Compound & Space group & Functional & Volume [Å³ per atom] \\
\hline
ZnTaO3 & P-31m & r²SCAN & 15.6 \\
MgHfAl4 & F-43m & r²SCAN & 17.6 \\
Li2Tl2GeTe4 & Ibam & r2SCAN+rVV10 & 30.7 \\
LaPtIn$_4$ & Cmcm, #63 & r²SCAN & 24.1 \\
ScWO$_4$ & P2/c, #13 & r2SCAN+U & 11.4 \\
Mg2Ni2Ga & C2/c & r²SCAN & 15.0 \\
Ag$_2$TeSe$_2$ & Cmc2$_1$, #36 & r2SCAN+rVV10 & 26.6 \\
BeCdSn$_2$P$_4$ & I$\bar{4}$, #82 & r²SCAN & 22.6 \\